Relaxed structures from a DFT study of Cr on Si's site at the threading edge (a-type) dislocation in SiC (P63mc)

They can include metastable forms and reference structures, such as a clean host or a free molecule. Learned potentials proposed many of the starting structures, and made any amorphous part.

The defect in the dipole's cell (C240CrSi239, charge +1, net moment 1 μB), relaxed in r2SCAN:
480
Lattice="13.9724 -16.1839 0.0157 16.7774 16.1839 -0.0009 0 0 10.0766" pbc="T T T"
Si 3.011 -3.269 0.005
Si 8.905 -3.333 0.008
Si 11.852 -3.202 0.008
Si 9.949 -0.525 0.008
Si 12.962 -0.447 0.007
Si 16.021 -0.387 0.014
Si 4.047 2.112 0.009
Si 7.647 2.099 0.023
Si 10.848 2.242 0.005
Si 9.009 4.915 0.002
Si 4.81 -0.771 0.075
Si 7.117 -0.803 0.111
Si 19.165 -0.243 0.071
C 5.961 -3.471 1.849
C 14.838 -13.964 1.898
C 10.418 -11.257 1.888
C 13.491 -11.275 1.897
C 16.626 -11.308 1.907
C 8.991 -8.603 1.882
C 12.035 -8.609 1.891
C 15.116 -8.585 1.9
C 18.234 -8.559 1.906
C 21.333 -8.535 1.909
C 7.484 -6.012 1.874
C 10.503 -5.969 1.886
C 13.531 -5.904 1.895
C 16.622 -5.835 1.899
C 22.9 -5.754 1.903
C 19.762 -5.719 1.91
C 8.912 -3.37 1.883
C 3.026 -3.263 1.886
C 11.856 -3.227 1.896
C 14.892 -3.162 1.898
C 24.617 -3.077 1.901
C 18.033 -3.034 1.904
C 21.389 -2.945 1.884
C 7.308 -0.763 1.934
C 4.682 -0.677 1.926
C 1.838 -0.492 1.874
C 10.041 -0.547 1.887
C 12.982 -0.457 1.893
C 16.005 -0.388 1.902
C 26.531 -0.414 1.895
C 29.591 -0.444 1.895
C 23.437 -0.316 1.884
C 19.032 -0.087 1.926
C 4.101 2.103 1.896
C 7.502 2.059 1.904
C 10.776 2.213 1.895
C 28.502 2.249 1.891
C 13.883 2.299 1.887
C 25.464 2.301 1.88
C 16.85 2.411 1.87
C 22.5 2.453 1.876
C 19.76 2.58 1.861
C 5.818 4.82 1.893
C 8.977 4.889 1.902
C 12.103 4.975 1.893
C 15.158 5.04 1.885
C 24.173 5.01 1.877
C 18.164 5.104 1.877
C 21.179 5.143 1.872
C 22.723 7.647 1.875
C 10.47 7.675 1.892
C 13.564 7.7 1.887
C 16.614 7.717 1.883
C 19.652 7.693 1.877
C 21.202 10.216 1.873
C 18.179 10.331 1.882
C 12.058 10.388 1.886
C 15.14 10.377 1.884
C 16.82 13.032 1.885
C 13.767 13.062 1.885
Si 13.204 -14.859 2.525
Si 11.913 -12.162 2.523
Si 15.014 -12.182 2.523
Si 10.495 -9.496 2.523
Si 13.563 -9.494 2.525
Si 16.669 -9.49 2.526
Si 19.788 -9.506 2.525
Si 8.998 -6.866 2.521
Si 5.948 -6.821 2.52
Si 12.029 -6.841 2.524
Si 15.095 -6.783 2.525
Si 18.214 -6.709 2.526
Si 21.326 -6.677 2.529
Si 7.457 -4.296 2.514
Si 4.453 -4.249 2.514
Si 10.424 -4.218 2.521
Si 13.413 -4.12 2.524
Si 16.514 -4.025 2.525
Si 26.146 -4.008 2.53
Si 22.98 -3.939 2.535
Si 19.722 -3.846 2.535
Si 5.984 -1.77 2.51
Si 8.735 -1.626 2.52
Si 3.195 -1.501 2.532
Si 11.577 -1.441 2.521
Si 14.572 -1.375 2.515
Si 24.925 -1.304 2.533
Si 28.008 -1.347 2.528
Si 17.708 -1.232 2.513
Si 5.703 0.984 2.472
Si 9.281 1.172 2.506
Si 2.367 1.258 2.505
Si 12.438 1.319 2.515
Si 15.475 1.393 2.512
Si 26.91 1.357 2.524
Si 23.885 1.456 2.518
Si 18.4 1.568 2.488
Si 4.207 3.918 2.501
Si 7.418 3.897 2.501
Si 10.592 4.018 2.512
Si 13.682 4.092 2.516
Si 25.635 4.07 2.517
Si 16.7 4.171 2.512
Si 22.622 4.189 2.509
Si 19.699 4.274 2.514
Si 8.929 6.725 2.516
Si 12.036 6.779 2.517
Si 15.102 6.814 2.518
Si 18.133 6.841 2.517
Si 21.182 6.85 2.519
Si 24.223 6.751 2.517
Si 19.667 9.417 2.519
Si 10.484 9.494 2.516
Si 13.59 9.485 2.516
Si 16.644 9.472 2.518
Si 15.262 12.148 2.517
Si 18.272 12.081 2.52
Si 17.066 14.806 2.514
Si 21.904 -1.262 2.6
Cr 21.028 1.253 2.586
C 5.96 -1.861 4.326
C 21.127 1.682 4.297
C 13.255 -14.865 4.424
C 11.938 -12.171 4.419
C 15.034 -12.185 4.423
C 10.504 -9.505 4.414
C 13.573 -9.501 4.421
C 16.677 -9.492 4.428
C 19.792 -9.517 4.434
C 9.001 -6.877 4.404
C 12.029 -6.853 4.415
C 5.944 -6.833 4.4
C 15.092 -6.792 4.425
C 18.217 -6.712 4.433
C 21.327 -6.681 4.436
C 4.445 -4.279 4.386
C 7.457 -4.328 4.39
C 10.419 -4.244 4.404
C 13.392 -4.136 4.419
C 16.494 -4.042 4.43
C 26.165 -4.015 4.431
C 22.975 -3.933 4.446
C 19.73 -3.821 4.441
C 8.758 -1.703 4.4
C 3.238 -1.524 4.407
C 11.528 -1.47 4.415
C 14.499 -1.405 4.412
C 28.064 -1.359 4.421
C 17.586 -1.312 4.398
C 24.987 -1.308 4.417
C 21.982 -1.241 4.378
C 5.652 1.062 4.416
C 9.257 1.174 4.423
C 2.406 1.261 4.415
C 12.383 1.308 4.42
C 26.969 1.345 4.416
C 15.409 1.382 4.417
C 23.973 1.421 4.404
C 18.306 1.57 4.41
C 4.212 3.927 4.411
C 7.41 3.87 4.415
C 10.577 4.008 4.416
C 13.66 4.077 4.416
C 25.659 4.057 4.412
C 16.676 4.158 4.411
C 22.657 4.207 4.39
C 19.67 4.268 4.394
C 8.922 6.712 4.419
C 12.03 6.769 4.417
C 15.096 6.803 4.412
C 18.126 6.832 4.402
C 21.177 6.835 4.397
C 24.231 6.75 4.403
C 19.664 9.403 4.397
C 10.484 9.488 4.42
C 13.596 9.477 4.414
C 16.649 9.463 4.406
C 15.286 12.137 4.408
C 18.289 12.069 4.399
C 17.119 14.79 4.41
Si 14.875 -13.97 5.046
Si 10.439 -11.263 5.043
Si 13.508 -11.283 5.043
Si 16.634 -11.314 5.04
Si 8.997 -8.608 5.042
Si 12.039 -8.617 5.043
Si 15.117 -8.595 5.043
Si 18.235 -8.573 5.045
Si 21.331 -8.551 5.048
Si 7.48 -6.032 5.041
Si 10.497 -5.985 5.042
Si 13.519 -5.918 5.043
Si 16.609 -5.854 5.045
Si 19.761 -5.739 5.046
Si 5.955 -3.52 5.044
Si 8.898 -3.425 5.048
Si 3.051 -3.279 5.033
Si 11.822 -3.246 5.042
Si 14.851 -3.182 5.044
Si 24.655 -3.079 5.049
Si 4.794 -0.697 5.001
Si 12.89 -0.469 5.049
Si 26.611 -0.422 5.045
Si 23.531 -0.323 5.031
Si 7.49 2.016 5.039
Si 4.104 2.115 5.023
Si 10.743 2.208 5.04
Si 28.549 2.242 5.046
Si 13.829 2.291 5.046
Si 25.524 2.293 5.047
Si 22.62 2.48 5.023
Si 19.709 2.558 5.041
Si 5.817 4.806 5.031
Si 8.965 4.865 5.028
Si 12.087 4.965 5.036
Si 15.139 5.034 5.041
Si 24.198 5.017 5.038
Si 18.148 5.102 5.041
Si 21.178 5.119 5.034
Si 22.719 7.636 5.038
Si 10.469 7.661 5.034
Si 13.564 7.693 5.037
Si 16.614 7.712 5.038
Si 19.651 7.684 5.037
Si 21.199 10.201 5.038
Si 18.19 10.324 5.035
Si 12.071 10.38 5.036
Si 15.155 10.37 5.036
Si 16.855 13.023 5.035
Si 13.806 13.056 5.033
Si 22.906 -5.767 5.053
Si 17.995 -3.074 5.052
Si 21.409 -2.933 5.07
Si 7.274 -1.028 5.099
Si 9.96 -0.564 5.063
Si 1.917 -0.501 5.056
Si 29.661 -0.452 5.052
Si 15.846 -0.375 5.055
Si 18.599 -0.063 5.139
Si 16.784 2.417 5.064
C 14.863 -13.966 6.94
C 10.434 -11.25 6.929
C 13.5 -11.271 6.933
C 16.625 -11.306 6.936
C 9.002 -8.583 6.921
C 12.037 -8.599 6.93
C 15.115 -8.586 6.936
C 18.234 -8.574 6.944
C 21.333 -8.546 6.946
C 7.485 -5.999 6.915
C 10.495 -5.95 6.924
C 13.522 -5.898 6.933
C 16.615 -5.846 6.942
C 19.753 -5.738 6.945
C 5.955 -3.498 6.905
C 8.872 -3.352 6.913
C 3.043 -3.278 6.903
C 11.817 -3.221 6.926
C 14.862 -3.164 6.934
C 18.005 -3.067 6.946
C 24.603 -3.065 6.944
C 5.134 -0.782 6.874
C 6.774 -0.807 6.888
C 2.038 -0.507 6.938
C 9.806 -0.55 6.941
C 12.868 -0.466 6.934
C 29.681 -0.451 6.939
C 15.905 -0.406 6.933
C 26.603 -0.421 6.934
C 18.937 -0.305 6.902
C 23.557 -0.338 6.907
C 4.105 2.117 6.926
C 7.583 2.091 6.937
C 10.792 2.23 6.936
C 28.537 2.246 6.934
C 13.873 2.297 6.936
C 25.512 2.299 6.931
C 16.859 2.373 6.942
C 22.618 2.539 6.879
C 19.744 2.576 6.894
C 5.829 4.799 6.932
C 8.993 4.902 6.924
C 12.108 4.987 6.928
C 15.163 5.037 6.927
C 24.2 5.049 6.917
C 18.16 5.118 6.916
C 21.18 5.174 6.898
C 10.47 7.684 6.929
C 13.567 7.706 6.927
C 16.615 7.726 6.92
C 19.648 7.711 6.911
C 22.723 7.67 6.913
C 21.198 10.224 6.911
C 18.184 10.339 6.914
C 12.056 10.398 6.929
C 15.148 10.385 6.923
C 16.85 13.034 6.918
C 13.783 13.066 6.922
C 22.882 -5.734 6.951
C 21.311 -2.868 6.962
Si 4.581 -2.491 7.545
Si 22.332 0.841 7.533
Si 21.195 3.485 7.549
Si 16.519 -13.109 7.569
Si 13.354 -13.049 7.567
Si 11.986 -10.37 7.564
Si 15.079 -10.389 7.565
Si 18.226 -10.43 7.567
Si 8.96 -10.317 7.564
Si 7.488 -7.713 7.561
Si 10.519 -7.706 7.563
Si 13.565 -7.691 7.564
Si 16.66 -7.671 7.565
Si 19.775 -7.612 7.567
Si 22.877 -7.589 7.57
Si 5.958 -5.181 7.562
Si 8.963 -5.097 7.566
Si 11.966 -5.007 7.562
Si 15.022 -4.966 7.564
Si 18.133 -4.888 7.565
Si 24.492 -4.866 7.566
Si 21.312 -4.779 7.568
Si 7.344 -2.546 7.569
Si 10.246 -2.331 7.564
Si 13.254 -2.257 7.562
Si 16.327 -2.201 7.565
Si 26.262 -2.193 7.565
Si 19.513 -2.075 7.563
Si 23.082 -2.082 7.563
Si 3.758 0.342 7.566
Si 8.088 0.338 7.586
Si 0.563 0.447 7.559
Si 11.229 0.453 7.571
Si 14.281 0.52 7.574
Si 25.164 0.535 7.564
Si 28.213 0.479 7.568
Si 17.268 0.618 7.594
Si 20.115 0.899 7.551
Si 5.836 2.928 7.569
Si 9.121 3.094 7.559
Si 12.272 3.196 7.563
Si 27.069 3.172 7.567
Si 15.309 3.267 7.573
Si 24.122 3.32 7.559
Si 18.253 3.394 7.565
Si 7.386 5.775 7.554
Si 10.518 5.863 7.555
Si 13.611 5.922 7.559
Si 16.642 5.978 7.561
Si 19.659 5.999 7.559
Si 22.714 5.959 7.56
Si 21.19 8.514 7.558
Si 12.022 8.598 7.555
Si 15.099 8.615 7.557
Si 18.144 8.597 7.556
Si 19.73 11.162 7.555
Si 13.638 11.287 7.553
Si 16.706 11.266 7.554
Si 18.426 13.904 7.554
Si 15.385 13.961 7.552
C 8.945 -10.314 9.445
C 7.491 -7.697 9.44
C 5.962 -5.15 9.433
C 8.981 -5.079 9.448
C 4.525 -2.475 9.428
C 7.403 -2.503 9.433
C 3.568 0.371 9.434
C 8.29 0.378 9.442
C 20.413 0.891 9.431
C 22.04 0.852 9.421
C 24.08 3.317 9.434
C 18.3 3.39 9.43
C 21.2 3.529 9.409
C 16.657 5.98 9.445
C 19.662 6.014 9.435
C 22.717 5.975 9.434
C 21.194 8.525 9.439
C 15.097 8.621 9.449
C 18.14 8.603 9.443
C 19.716 11.168 9.444
C 13.618 11.295 9.449
C 16.688 11.275 9.448
C 18.375 13.916 9.445
C 15.334 13.969 9.447
C 14.434 -15.724 9.458
C 16.488 -13.099 9.472
C 13.313 -13.039 9.462
C 11.97 -10.363 9.456
C 15.068 -10.381 9.466
C 18.226 -10.428 9.473
C 10.52 -7.698 9.451
C 13.566 -7.679 9.46
C 16.664 -7.66 9.467
C 19.775 -7.597 9.474
C 22.877 -7.581 9.473
C 11.984 -4.989 9.457
C 15.042 -4.949 9.462
C 18.149 -4.868 9.469
C 24.478 -4.858 9.467
C 21.314 -4.773 9.472
C 10.3 -2.306 9.453
C 13.311 -2.238 9.459
C 16.386 -2.18 9.465
C 26.21 -2.187 9.464
C 23.028 -2.087 9.466
C 19.576 -2.049 9.485
C 11.347 0.475 9.452
C 14.393 0.533 9.46
C 25.03 0.545 9.457
C 28.124 0.487 9.46
C 17.449 0.61 9.46
C 5.841 2.889 9.467
C 9.158 3.111 9.466
C 12.319 3.211 9.459
C 27.026 3.181 9.452
C 15.362 3.277 9.451
C 7.388 5.78 9.461
C 10.531 5.875 9.459
C 13.628 5.931 9.453
C 12.02 8.607 9.453
Si 14.811 -13.961 10.085
Si 13.479 -11.265 10.084
Si 16.608 -11.301 10.086
Si 10.412 -11.24 10.081
Si 8.993 -8.576 10.08
Si 12.031 -8.591 10.081
Si 15.109 -8.579 10.083
Si 18.231 -8.57 10.084
Si 21.333 -8.54 10.087
Si 7.485 -5.977 10.08
Si 10.502 -5.942 10.081
Si 13.53 -5.887 10.081
Si 16.623 -5.835 10.081
Si 19.753 -5.74 10.085
Si 22.886 -5.737 10.079
Si 5.956 -3.433 10.063
Si 14.897 -3.147 10.082
Si 24.581 -3.054 10.079
Si 18.039 -3.046 10.081
Si 21.323 -2.912 10.06
Si 1.907 -0.495 10.067
Si 26.504 -0.407 10.082
Si 29.597 -0.441 10.085
Si 23.349 -0.295 10.075
Si 13.931 2.311 10.08
Si 25.453 2.312 10.076
Si 28.485 2.254 10.082
Si 16.93 2.389 10.072
Si 22.55 2.526 10.084
Si 19.825 2.574 10.079
Si 5.828 4.798 10.071
Si 12.129 4.998 10.077
Si 24.179 5.048 10.078
Si 15.185 5.051 10.077
Si 18.186 5.123 10.078
Si 21.185 5.194 10.08
Si 10.477 7.69 10.073
Si 13.572 7.716 10.074
Si 16.621 7.732 10.076
Si 19.653 7.726 10.078
Si 22.727 7.683 10.077
Si 21.203 10.246 10.077
Si 18.174 10.345 10.076
Si 12.05 10.405 10.07
Si 15.138 10.393 10.073
Si 16.814 13.045 10.075
Si 13.751 13.077 10.071

The defect in the dipole's cell (C240CrSi239, charge -1, net moment 3 μB), relaxed in r2SCAN:
480
Lattice="13.9724 -16.1839 0.0157 16.7774 16.1839 -0.0009 0 0 10.0766" pbc="T T T"
Si 3.012 -3.269 0.005
Si 8.909 -3.336 0.008
Si 11.86 -3.201 0.008
Si 9.957 -0.527 0.008
Si 12.973 -0.445 0.008
Si 16.035 -0.376 0.017
Si 23.339 -0.29 0.015
Si 4.045 2.113 0.008
Si 7.648 2.097 0.022
Si 10.851 2.24 0.004
Si 22.545 2.534 0.024
Si 19.816 2.588 0.009
Si 21.181 5.19 0.007
Si 4.815 -0.77 0.075
Si 7.123 -0.806 0.112
Si 19.162 -0.227 0.088
C 19.737 2.593 1.843
C 14.837 -13.963 1.898
C 10.415 -11.257 1.888
C 13.489 -11.274 1.897
C 16.623 -11.307 1.906
C 8.989 -8.603 1.883
C 12.034 -8.608 1.892
C 15.116 -8.582 1.9
C 18.233 -8.56 1.905
C 21.332 -8.541 1.908
C 7.485 -6.012 1.876
C 10.505 -5.97 1.887
C 13.534 -5.903 1.895
C 16.626 -5.831 1.9
C 22.904 -5.765 1.904
C 19.765 -5.725 1.91
C 5.963 -3.47 1.85
C 8.916 -3.374 1.883
C 3.028 -3.26 1.887
C 11.86 -3.228 1.896
C 14.897 -3.16 1.897
C 24.616 -3.079 1.906
C 18.041 -3.03 1.906
C 21.394 -2.971 1.883
C 7.316 -0.77 1.933
C 4.687 -0.675 1.926
C 10.045 -0.551 1.887
C 1.841 -0.49 1.874
C 12.982 -0.457 1.894
C 15.999 -0.385 1.903
C 26.533 -0.415 1.898
C 29.593 -0.443 1.896
C 23.44 -0.313 1.892
C 19.008 -0.08 1.927
C 4.096 2.105 1.895
C 7.495 2.056 1.903
C 10.771 2.21 1.894
C 28.502 2.249 1.892
C 13.876 2.301 1.885
C 25.468 2.299 1.883
C 16.836 2.42 1.864
C 22.525 2.475 1.872
C 5.815 4.818 1.892
C 8.973 4.885 1.901
C 12.099 4.973 1.892
C 15.151 5.046 1.883
C 24.169 5.014 1.881
C 18.157 5.113 1.877
C 21.177 5.144 1.873
C 22.721 7.649 1.876
C 10.47 7.669 1.892
C 13.561 7.702 1.887
C 16.61 7.722 1.882
C 19.65 7.697 1.878
C 21.202 10.218 1.874
C 18.179 10.335 1.883
C 12.057 10.387 1.887
C 15.14 10.38 1.885
C 16.821 13.034 1.886
C 13.767 13.063 1.887
Si 13.199 -14.858 2.526
Si 11.907 -12.163 2.524
Si 15.01 -12.18 2.522
Si 10.491 -9.498 2.523
Si 13.562 -9.492 2.524
Si 16.669 -9.487 2.525
Si 19.787 -9.505 2.525
Si 8.998 -6.869 2.522
Si 5.948 -6.824 2.521
Si 12.032 -6.84 2.523
Si 15.101 -6.776 2.524
Si 18.218 -6.704 2.526
Si 21.329 -6.678 2.53
Si 7.46 -4.298 2.514
Si 4.455 -4.249 2.514
Si 10.43 -4.22 2.521
Si 13.424 -4.115 2.524
Si 16.528 -4.01 2.526
Si 26.14 -4.006 2.533
Si 22.974 -3.943 2.542
Si 19.731 -3.842 2.537
Si 5.99 -1.768 2.51
Si 8.743 -1.631 2.519
Si 3.198 -1.499 2.533
Si 11.586 -1.441 2.521
Si 14.584 -1.368 2.52
Si 24.91 -1.297 2.541
Si 28.003 -1.344 2.53
Si 17.722 -1.211 2.53
Si 5.693 0.991 2.473
Si 9.282 1.168 2.505
Cr 21.022 1.19 2.464
Si 2.362 1.26 2.505
Si 12.442 1.318 2.515
Si 15.479 1.396 2.517
Si 26.902 1.357 2.527
Si 23.867 1.468 2.525
Si 18.401 1.589 2.498
Si 4.203 3.921 2.5
Si 7.416 3.895 2.5
Si 10.591 4.016 2.51
Si 13.682 4.09 2.515
Si 25.625 4.065 2.518
Si 16.696 4.172 2.511
Si 22.615 4.171 2.518
Si 19.694 4.266 2.514
Si 8.928 6.722 2.515
Si 24.219 6.744 2.519
Si 12.036 6.776 2.517
Si 15.1 6.815 2.517
Si 18.13 6.841 2.518
Si 21.18 6.842 2.521
Si 19.667 9.415 2.52
Si 10.484 9.489 2.516
Si 13.588 9.486 2.517
Si 16.642 9.473 2.519
Si 15.26 12.15 2.518
Si 18.272 12.082 2.52
Si 17.066 14.808 2.515
Si 21.901 -1.283 2.619
C 5.968 -1.858 4.327
C 13.25 -14.863 4.425
C 11.932 -12.17 4.419
C 15.03 -12.184 4.423
C 10.501 -9.508 4.414
C 13.572 -9.498 4.42
C 16.675 -9.489 4.427
C 19.79 -9.519 4.434
C 9 -6.884 4.406
C 12.033 -6.852 4.415
C 5.946 -6.834 4.401
C 15.099 -6.782 4.425
C 18.221 -6.71 4.433
C 21.33 -6.692 4.437
C 4.449 -4.276 4.387
C 7.461 -4.329 4.391
C 10.427 -4.247 4.405
C 13.404 -4.129 4.419
C 16.514 -4.016 4.431
C 26.169 -4.019 4.433
C 19.747 -3.829 4.442
C 8.771 -1.708 4.401
C 3.243 -1.521 4.408
C 11.547 -1.469 4.416
C 14.542 -1.391 4.417
C 28.068 -1.357 4.424
C 22.044 -1.326 4.367
C 25 -1.314 4.426
C 17.687 -1.239 4.42
C 5.642 1.065 4.416
C 9.255 1.17 4.423
C 2.401 1.264 4.415
C 12.378 1.307 4.42
C 26.958 1.345 4.42
C 15.396 1.383 4.418
C 23.947 1.409 4.406
C 20.989 1.466 4.44
C 18.259 1.634 4.394
C 4.207 3.929 4.41
C 7.407 3.867 4.414
C 10.574 4.005 4.415
C 25.647 4.049 4.413
C 13.656 4.077 4.415
C 22.622 4.148 4.401
C 16.659 4.178 4.409
C 19.657 4.291 4.392
C 8.922 6.707 4.418
C 24.219 6.731 4.406
C 12.031 6.764 4.417
C 15.091 6.811 4.411
C 18.119 6.844 4.402
C 21.177 6.835 4.399
C 19.666 9.405 4.398
C 10.492 9.471 4.421
C 13.597 9.478 4.414
C 16.648 9.47 4.406
C 15.288 12.14 4.41
C 18.292 12.072 4.4
C 17.121 14.793 4.411
C 22.992 -3.979 4.452
Si 14.867 -13.969 5.046
Si 10.423 -11.27 5.043
Si 13.501 -11.282 5.042
Si 16.629 -11.31 5.039
Si 8.986 -8.622 5.041
Si 12.035 -8.618 5.043
Si 15.117 -8.587 5.042
Si 18.235 -8.567 5.044
Si 21.332 -8.551 5.046
Si 7.48 -6.035 5.041
Si 10.498 -5.99 5.043
Si 13.525 -5.912 5.043
Si 16.62 -5.833 5.044
Si 19.768 -5.729 5.043
Si 5.96 -3.519 5.045
Si 8.907 -3.43 5.048
Si 3.053 -3.277 5.034
Si 11.833 -3.245 5.042
Si 14.87 -3.166 5.043
Si 24.653 -3.084 5.048
Si 18.028 -3.022 5.048
Si 4.802 -0.693 5.001
Si 12.924 -0.469 5.046
Si 15.944 -0.373 5.043
Si 26.604 -0.424 5.045
Si 23.518 -0.347 5.022
Si 18.916 0.04 5.047
Si 7.49 2.013 5.038
Si 4.098 2.117 5.021
Si 10.747 2.204 5.039
Si 28.535 2.239 5.045
Si 13.835 2.284 5.044
Si 25.488 2.279 5.043
Si 22.497 2.361 5.017
Si 19.697 2.564 5.018
Si 5.815 4.807 5.029
Si 8.966 4.863 5.027
Si 12.09 4.96 5.034
Si 15.137 5.039 5.038
Si 24.162 4.979 5.037
Si 18.142 5.106 5.036
Si 21.169 5.105 5.029
Si 22.715 7.628 5.039
Si 10.473 7.654 5.034
Si 13.563 7.694 5.036
Si 16.612 7.715 5.037
Si 19.65 7.68 5.036
Si 21.201 10.2 5.039
Si 18.191 10.324 5.035
Si 12.072 10.378 5.036
Si 15.155 10.373 5.036
Si 16.855 13.025 5.035
Si 13.804 13.057 5.033
Si 22.917 -5.784 5.054
Si 21.445 -2.949 5.066
Si 7.289 -1.035 5.101
Si 9.976 -0.567 5.062
Si 1.918 -0.5 5.055
Si 29.658 -0.452 5.052
Si 16.775 2.425 5.055
C 14.859 -13.965 6.94
C 10.428 -11.252 6.929
C 13.497 -11.27 6.933
C 16.622 -11.304 6.935
C 8.999 -8.587 6.922
C 12.036 -8.599 6.93
C 15.115 -8.582 6.936
C 18.233 -8.572 6.943
C 21.332 -8.549 6.946
C 7.486 -6.001 6.916
C 10.496 -5.951 6.925
C 13.525 -5.896 6.933
C 16.62 -5.839 6.941
C 19.756 -5.739 6.944
C 5.958 -3.498 6.906
C 8.877 -3.354 6.914
C 3.045 -3.276 6.904
C 11.823 -3.221 6.927
C 14.871 -3.16 6.935
C 18.017 -3.057 6.945
C 24.604 -3.068 6.946
C 5.139 -0.781 6.875
C 6.78 -0.808 6.887
C 9.814 -0.551 6.94
C 2.038 -0.505 6.938
C 12.88 -0.465 6.933
C 15.92 -0.403 6.928
C 26.601 -0.42 6.936
C 29.679 -0.449 6.941
C 18.938 -0.281 6.9
C 23.55 -0.341 6.91
C 4.102 2.118 6.925
C 7.582 2.089 6.936
C 10.792 2.228 6.935
C 28.532 2.247 6.935
C 13.869 2.297 6.935
C 25.504 2.295 6.929
C 16.85 2.377 6.937
C 22.609 2.53 6.888
C 19.724 2.592 6.899
C 5.826 4.798 6.931
C 8.991 4.899 6.923
C 12.105 4.985 6.927
C 15.157 5.041 6.926
C 24.192 5.043 6.916
C 18.151 5.127 6.914
C 21.175 5.174 6.897
C 10.469 7.68 6.93
C 13.565 7.708 6.927
C 16.611 7.732 6.92
C 19.646 7.713 6.912
C 22.721 7.669 6.914
C 21.198 10.225 6.912
C 18.184 10.342 6.915
C 12.056 10.396 6.93
C 15.147 10.388 6.924
C 16.85 13.036 6.919
C 13.782 13.067 6.923
C 22.885 -5.744 6.953
C 21.322 -2.877 6.963
Si 4.585 -2.49 7.545
Si 22.32 0.84 7.546
Si 21.184 3.477 7.547
Si 16.514 -13.108 7.568
Si 13.346 -13.049 7.566
Si 11.978 -10.372 7.563
Si 15.075 -10.386 7.563
Si 18.224 -10.427 7.565
Si 8.947 -10.325 7.562
Si 7.485 -7.717 7.562
Si 10.515 -7.71 7.563
Si 13.564 -7.689 7.563
Si 16.662 -7.662 7.564
Si 19.777 -7.606 7.565
Si 22.877 -7.59 7.571
Si 5.959 -5.183 7.563
Si 8.965 -5.1 7.567
Si 11.97 -5.006 7.562
Si 15.028 -4.958 7.563
Si 18.142 -4.872 7.563
Si 24.49 -4.865 7.567
Si 21.316 -4.773 7.568
Si 7.349 -2.549 7.569
Si 10.254 -2.333 7.564
Si 13.266 -2.255 7.561
Si 16.343 -2.186 7.562
Si 26.256 -2.191 7.566
Si 23.078 -2.08 7.565
Si 19.515 -2.036 7.557
Si 3.759 0.343 7.565
Si 8.096 0.337 7.585
Si 0.559 0.447 7.559
Si 11.242 0.451 7.568
Si 14.305 0.517 7.566
Si 25.15 0.532 7.564
Si 28.204 0.479 7.569
Si 17.308 0.607 7.569
Si 20.11 0.915 7.561
Si 5.835 2.928 7.568
Si 9.123 3.091 7.558
Si 12.277 3.193 7.561
Si 27.055 3.166 7.565
Si 15.313 3.264 7.569
Si 24.103 3.31 7.556
Si 18.243 3.397 7.563
Si 7.386 5.775 7.552
Si 10.519 5.86 7.554
Si 13.611 5.921 7.558
Si 16.639 5.979 7.559
Si 19.655 5.994 7.558
Si 22.706 5.951 7.56
Si 21.188 8.51 7.558
Si 12.02 8.598 7.555
Si 15.097 8.617 7.557
Si 18.142 8.596 7.556
Si 19.73 11.162 7.555
Si 13.635 11.288 7.554
Si 16.705 11.266 7.555
Si 18.426 13.905 7.554
Si 15.382 13.962 7.553
C 8.941 -10.314 9.445
C 7.489 -7.697 9.441
C 5.963 -5.149 9.434
C 8.982 -5.08 9.448
C 4.527 -2.474 9.429
C 7.406 -2.506 9.433
C 3.57 0.371 9.434
C 8.292 0.376 9.441
C 20.411 0.904 9.446
C 22.037 0.855 9.44
C 15.355 3.283 9.447
C 24.079 3.319 9.43
C 18.287 3.403 9.424
C 21.197 3.534 9.407
C 16.65 5.987 9.443
C 19.658 6.017 9.435
C 22.714 5.977 9.435
C 21.193 8.527 9.439
C 15.093 8.625 9.449
C 18.137 8.607 9.444
C 19.716 11.17 9.445
C 16.688 11.277 9.449
C 18.376 13.917 9.446
C 15.334 13.97 9.448
C 14.435 -15.724 9.459
C 16.486 -13.098 9.471
C 13.311 -13.038 9.461
C 11.968 -10.362 9.456
C 15.066 -10.379 9.465
C 18.224 -10.429 9.472
C 10.518 -7.699 9.451
C 13.565 -7.678 9.46
C 16.665 -7.657 9.467
C 19.775 -7.599 9.472
C 22.876 -7.586 9.474
C 11.985 -4.989 9.457
C 15.045 -4.947 9.462
C 18.154 -4.865 9.468
C 24.476 -4.859 9.469
C 21.316 -4.779 9.471
C 10.303 -2.308 9.453
C 13.315 -2.238 9.459
C 16.393 -2.175 9.465
C 26.209 -2.187 9.467
C 23.027 -2.087 9.471
C 19.583 -2.041 9.487
C 11.35 0.474 9.45
C 14.396 0.535 9.457
C 25.028 0.545 9.459
C 28.124 0.488 9.461
C 17.448 0.621 9.451
C 5.838 2.888 9.465
C 9.155 3.109 9.465
C 12.315 3.211 9.457
C 27.023 3.18 9.451
C 7.386 5.776 9.46
C 10.528 5.872 9.458
C 13.622 5.934 9.452
C 12.016 8.607 9.454
C 13.616 11.296 9.451
Si 14.807 -13.96 10.085
Si 13.475 -11.264 10.083
Si 16.606 -11.299 10.085
Si 10.405 -11.243 10.081
Si 8.99 -8.58 10.081
Si 12.03 -8.592 10.081
Si 15.11 -8.575 10.082
Si 18.232 -8.566 10.083
Si 21.332 -8.54 10.086
Si 7.485 -5.979 10.081
Si 10.504 -5.944 10.081
Si 13.535 -5.883 10.081
Si 16.629 -5.826 10.081
Si 19.756 -5.736 10.085
Si 22.884 -5.738 10.082
Si 5.958 -3.434 10.064
Si 14.909 -3.139 10.082
Si 24.573 -3.051 10.085
Si 18.051 -3.032 10.084
Si 21.32 -2.91 10.066
Si 1.906 -0.494 10.067
Si 26.495 -0.405 10.087
Si 29.593 -0.439 10.087
Si 13.935 2.311 10.078
Si 25.442 2.312 10.081
Si 28.477 2.254 10.083
Si 16.931 2.391 10.071
Si 5.826 4.798 10.069
Si 9.007 4.913 10.077
Si 12.128 4.996 10.076
Si 24.172 5.042 10.082
Si 15.182 5.05 10.075
Si 18.181 5.123 10.079
Si 10.475 7.688 10.073
Si 13.569 7.716 10.074
Si 16.617 7.732 10.077
Si 19.65 7.723 10.079
Si 22.724 7.678 10.079
Si 21.202 10.244 10.078
Si 18.173 10.345 10.077
Si 12.046 10.407 10.071
Si 15.135 10.395 10.074
Si 16.813 13.046 10.076
Si 13.746 13.079 10.073
